Task: estimate the MS0 result for Ga(Pd) in A15 PdV₃ (Pm3̄n) (25% Ga-doped).
Answer: electronic DOS in a window of about ±0.4 eV centered on the Fermi energy 1.037 states/eV per atom

Q: What does PBEsol give for In(Ga) in GaRu₃Ti₂ (P3̄m1) (substitution level 1/6)?
A: The ΔE_sub is 1.2 eV.

Q: What does r2SCAN give for the (10-10) surface of MgLaNi2As2 (P-3m1) (10.7 Å film)?
A: The surface formation energy is 1.4 J/m².

Task: estimate the rev-vdW-DF2 result for MoW₄ (I4/m).
Answer: electronic DOS in a window of about ±0.4 eV centered on the Fermi energy 0.537 states/eV per atom

Task: estimate the r2SCAN+SOC result for Sn₂Cu (Fm3̄m) (remark: doubtful: it includes the strain energy of another functional's geometry).
Answer: formation energy per atom 0.1 eV atom⁻¹

Task: estimate the PBEsol result for the Ca₅Sr₄Ba₄ (101) surface (I4/m) (d_slab = 16.5 Å).
Answer: surface formation energy 0.5 J/m²

Q: What does HISS give for the (100) surface of Ti2Ni2Sn (P42/mnm) (6.7 Å film)?
A: The workfunction is 3.8 eV.

Task: estimate the HSEsol result for a free-standing 2D crystal of Sn₂VTi₂S₁₀ (C2/m) (1L).
Answer: theoretical band gap 0.8 eV

Q: What does r2SCAN give for the FeSc₃C₄ (010) surface (Immm) (d_slab = 8.6 Å)?
A: The net magnetization is 0.4 μB/atom.

Task: estimate the HSE06 result for a neutral O vacancy (3-fold site) in BaMnS2O8 (P321) (36-atom cell, from the pure elements) (remark: doubtful: it includes the strain energy of another functional's geometry).
Answer: formation energy 2.8 eV

Q: What does SevenNet-0 (machine-learned potential) give for a neutral H interstitial in In3AlP4 (R-3m) (32-atom cell, from the pure elements)?
A: The formation energy is 0.7 eV.

Task: estimate the r2SCAN+rVV10 result for Pd(Ge) in α-PbO2-type GeO₂ (substitution level 1/8).
Answer: ΔE_sub 4.3 eV

Q: What does r2SCAN give for Mn₃V₂Ta (P4/mmm)?
A: The theoretical band gap is 0.0 eV.

Task: estimate the r2SCAN+D4 result for the (110) surface of CdSiP2 (I-42d) (14.0 Å film).
Answer: electron affinity (EA) 4.3 eV

Q: What does r2SCAN give for Yᵢ⁰ in Cu₂Y₂Mg (P4/mbm) (calculated in a cell of 30 atoms)?
A: The maximum host-atom displacement is 0.936 angstrom.

Q: What does PBEsol give for the Ag₂LaSrGe₂ (112̄0) surface (P3̄m1) (d_slab = 6.8 Å)?
A: The workfunction is 3.7 eV.